Calculated properties

Q: What does HSE06 give for lithium substituting for gallium (Li_Ga) in wurtzite GaN (charge +1, spin 3/2, about Cs symmetry, nucleus: Ga with 4 N at 1.92 to 1.95 Å, 1.95 Å from the atom with the most spin, mean of 4 alike) (remark: a lower, rearranged state exists; the ground state is unsure)?
A: The CQ(⁶⁹Ga) is 13.9 MHz, the asymmetry of the EFG tensor is 0.37, the ∫(ρ↑ − ρ↓) dV over the atom's Voronoi cell is -0.006 electrons, the l = 0 projected spin population in the atom's PAW sphere is -0.006 electrons, the PAW-sphere p spin population of the atom is -0.009 electrons and the d-projected spin magnetization within the atom's PAW sphere is 0.010 electrons.